Simulation summary

La-doped, O-deficient anatase TiO₂ (2 La_Ti + 1 V_O in 8 f.u.), stress-free P1 cell, most stable atomic arrangement found, axes from the ideal anatase lattice (a ≤ b), evaluated for a single domain at 0 K with strain clamped by DFT (PBEsol) (remark: the same calculation in r2SCAN+rVV10 missed its lab check; the anatase cell is probably only metastable; the anatase cell is partly reconstructed) -> lowest eigenvalue of ε(0) 15.1, intermediate principal component of the diagonalized static dielectric tensor 17.4, largest principal component of the total (electronic + ionic) static dielectric tensor 27.7
defective SrTiO₃ in the perovskite structure with 1 O vacancy and 1 Ti-site Mg per 8 f.u., most favorable arrangement found, cell and ions relaxed, space group Pm, pseudo-cubic axes with a ≤ b ≤ c, monodomain fixed-strain response at 0 K by DFT (LDA) (remark: the same calculation in r2SCAN+rVV10 missed its lab check; functionals disagree over twofold along one direction; the cell is polar, so this may be a frozen ferroelectric's response; omits the quantum motion that keeps real SrTiO3 non-polar) -> lowest eigenvalue of ε(0) 134, intermediate principal component of the diagonalized static dielectric tensor 146, largest principal component of the total (electronic + ionic) static dielectric tensor 164
(001)-oriented anatase TiO₂/ZrO₂ superlattice, 2 and 2 cation planes in turn, stress-free, space group P21/m, the ideal anatase cell's axes a ≤ b, single domain at 0 K and fixed strain by DFT (LDA) (remark: the same calculation in r2SCAN+rVV10 missed its lab check) -> lowest eigenvalue of ε(0) 13.5, intermediate principal component of the diagonalized static dielectric tensor 30.1, largest principal component of the total (electronic + ionic) static dielectric tensor 38.5
layered Ruddlesden-Popper perovskite Ba₃Ti₂O₇, (001) film at 0% biaxial strain, space group Fmm2, the ideal Ruddlesden-Popper cell's axes a ≤ b, single domain at 0 K and fixed strain by DFT (LDA) (remark: the same calculation in r2SCAN+rVV10 missed its lab check; functionals disagree on how polar it is; the cell is polar, so this may be a frozen ferroelectric's response) -> lowest eigenvalue of ε(0) 27.4, intermediate principal component of the diagonalized static dielectric tensor 196, largest principal component of the total (electronic + ionic) static dielectric tensor 314
TiO₂:F (rutile, 4 F_O + 1 V_Ti in 16 f.u.), stress-free P1 phase, most stable arrangement tested, ideal rutile frame with a ≤ b, single-domain state at fixed strain and 0 K by DFT (LDA) (remark: the same calculation in r2SCAN+rVV10 missed its lab check; the cell is polar, so this may be a frozen ferroelectric's response; undoped rutile TiO2 comes out much too soft) -> lowest eigenvalue of ε(0) 112, intermediate principal component of the diagonalized static dielectric tensor 115, largest principal component of the total (electronic + ionic) static dielectric tensor 183
rutile-structured TiO₂ with 1 strontium substituted for titanium and 2 interstitially incorporated hydrogen per 16 formula units, stress-free P1 phase, most stable arrangement tested, ideal rutile frame with a ≤ b, single-domain state at fixed strain and 0 K by r2SCAN+rVV10 with PBEsol's Born charges and ε∞ (remark: this method missed its lab check; the rutile cell can't hold a distortion that may lower it; undoped rutile TiO2 comes out much too soft) -> lowest eigenvalue of ε(0) 93.7, intermediate principal component of the diagonalized static dielectric tensor 110, largest principal component of the total (electronic + ionic) static dielectric tensor 152
rutile-structured TiO₂ with Al-for-Ti and Cl-for-O substitutions (2 and 2, respectively, per 8-f.u. supercell), clamped single-domain crystal at 0 K, lowest-energy atomic arrangement found, optimized at zero stress, space group Cm, referred to ideal rutile axes a ≤ b by r2SCAN+rVV10 with PBEsol's Born charges and ε∞ (remark: this method missed its lab check; the cell is polar, so this may be a frozen ferroelectric's response; undoped rutile TiO2 comes out much too soft) -> lowest eigenvalue of ε(0) 18.5, intermediate principal component of the diagonalized static dielectric tensor 33.2, largest principal component of the total (electronic + ionic) static dielectric tensor 42.9
Ruddlesden-Popper Sr₄Ti₃O₁₀ supercell (2 f.u.) containing 1 La on the Sr sublattice and 1 Al on the Ti sublattice, lowest arrangement found, stress-free, space group C2, the ideal Ruddlesden-Popper cell's axes a ≤ b, single domain at 0 K and fixed strain by DFT (PBEsol) (remark: the same calculation in r2SCAN+rVV10 missed its lab check; a very soft mode makes the permittivity uncertain along one axis; functionals disagree over twofold along one direction; the soft mode is very sensitive to the pseudopotentials; its symmetry isn't settled) -> lowest eigenvalue of ε(0) 29.2, intermediate principal component of the diagonalized static dielectric tensor 123, largest principal component of the total (electronic + ionic) static dielectric tensor 640